Calculated properties

NaGaAs in C2/m, #12, neutral V_Ga, 36-site supercell, all Δμ = 0 relative to the elemental phases
functional: r²SCAN+D3(BJ)
remark: doubtful: it includes the strain energy of another functional's geometry
formation energy: 2.03 eV

Y3Zn2Ga in P4/mmm, neutral Zn vacancy, 24-atom cell, from the pure elements
functional: LDA
remark: doubtful: it includes the strain energy of another functional's geometry
formation energy: 1.52 eV

Ti4CuBi2(101) surface in I4/mcm, #140, d_slab = 4.4 Å
functional: LDA
remark: doubtful: it includes the strain energy of another functional's geometry
surface energy: 1.51 J/m²

SrNiGe3(100) surface in I4mm, #107, d_slab = 8.7 Å
functional: HSE06
calculated band gap: 0.00 eV

In2Al2As2PSb in Cm
functional: SevenNet-l3i5+D3(BJ) (machine-learned potential)
energy of mixing from In2Al2P3Sb and In2Al2As3Sb in the Cm structure: -1.490 meV/atom

ordered Ba0.25Sr0.75O2 in Immm, #71
functional: HSE06
remark: doubtful: the cell and its end members may not have kept one structure
energy of mixing from BaO2 and SrO2 in the I4/mmm structure: 15.70 meV/atom

Au5Ag6Zn in Immm, (001) surface, 12.0 Å film
functional: HSE06
work function: 4.46 eV

In2GaAl5As8 in Pm, #6, Ge_Al (site 5 of 5), site fraction 1/10
functional: HSE06
calculated widest gap near the Fermi level: 0.908 eV
calculated gap between filled and empty levels: 0.000 eV

Hg4Po3Te in Pm-3m
functional: r2SCAN
formation energy: 0.00 eV per atom

ordered Ba0.5Ca0.5(101) surface in P4/nmm, #129, d_slab = 8.3 Å
functional: WC
work function: 2.57 eV

Ca2NiC2(010) surface in P-3m1, #164, d_slab = 8.9 Å
functional: vdW-DF-C09
remark: doubtful: it includes the strain energy of another functional's geometry
surface energy: 1.06 J/m²

Nb4CoAs in P4/mcc, #124
functional: PBEsol+DMFT
largest lasting moment of a d shell in the paramagnet: 0.108 μB
largest instantaneous moment of a d shell: 1.745 μB

TiMn2Pt3(010) surface in Cmmm, #65, d_slab = 5.9 Å
functional: PBEsol
remark: not the ground state
work function: 4.73 eV

Ba2Ca2PBiO in I4mm, #107, neutral V_Ba (14-fold site), 35-site supercell, all Δμ = 0 relative to the elemental phases
functional: r2SCAN
remark: doubtful
formation energy: 4.07 eV

Pt2CuZn in I4/mmm, #139
functional: PBEsol
remark: without LO-TO splitting
highest zone-center phonon frequency: 225 cm⁻¹

LaRu2GeSi(100) surface in I4mm, #107, d_slab = 8.5 Å
functional: LDA
calculated band gap: 0.00 eV

Y2VIr3 in R-3m, #166
functional: HSE06
density of states within about 0.4 eV of the Fermi level: 0.360 states/eV per atom

beta-cristobalite SiO2 in I-42d, #122, Pd_Si, site fraction 1/16
functional: AM05
calculated widest gap near the Fermi level: 2.853 eV
calculated gap between filled and empty levels: 0.684 eV
measured: undoped SiO2 (amorphous, fused silica): band gap 8.9 eV

Y2PdCuAl4 in Amm2, (010) surface, 4.2 Å film
functional: AM05
density of states within about 0.2 eV of the Fermi level: 0.679 states/eV per atom

Cd6STe5 in P3m1, #156, Bi_Te (site 1 of 5), site fraction 1/15
functional: HSE06
remark: doubtful: the k-mesh, or the interpolation on it, may be too coarse
net spin moment of the cell: 0.000 μB
largest spin moment on one atom: 0.000 μB

AuAg5(10-10) surface in P-62m, #189, d_slab = 4.3 Å
functional: r2SCAN
mean distance to the nearest neighbour: 2.806 Å
distance between the film's outermost nuclei: 2.779 Å
shortest distance between two atoms: 2.774 Å

YGa2AlN4 in Pmm2, #25, neutral Y_Ga, 32-site supercell, all Δμ = 0 relative to the elemental phases
functional: SOGGA
remark: doubtful: it includes the strain energy of another functional's geometry
formation energy: -1.55 eV

La3Al4Ge2(010) surface in C2/m, #12, d_slab = 6.5 Å
functional: PBEsol
calculated band gap: 0.00 eV

YTaN2 in Pnma, #62
functional: TASK
density of states within about 0.4 eV of the Fermi level: 0.148 states/eV per atom

Fr5Br2I3 in C2/m, (110) surface, 10.1 Å film
functional: HSE06
electron affinity: 1.56 eV

NbSn3S8 in P3m1, #156, I_S (site 3 of 8), site fraction 1/24
functional: PBEsol+DMFT
largest instantaneous moment of a d shell: 1.687 μB

Ti2Ni2CuAl5(100) surface in P4/mbm, #127, d_slab = 17.4 Å
functional: MVS
work function: 4.51 eV

I in C2, #5, Se_I (site 3 of 4), site fraction 1/24
functional: HSE06+D3(BJ)
remark: doubtful
calculated widest gap near the Fermi level: 0.915 eV
measured: undoped I (Cmce): band gap 1.3 eV

alpha-NbPd3, Ta_Nb, site fraction 1/9
functional: HSE06
substitution energy: -0.27 eV

Ni2AgIn(10-10) surface in P-3m1, #164, d_slab = 14.6 Å
functional: HSE06
work function: 4.00 eV

Sc3SiSe2 in Immm, #71
functional: r2SCAN
density of states within about 0.2 eV of the Fermi level: 0.322 states/eV per atom

NbCoAl(100) surface in Pnma, #62, d_slab = 9.0 Å
functional: r²SCAN+rVV10
work function: 4.31 eV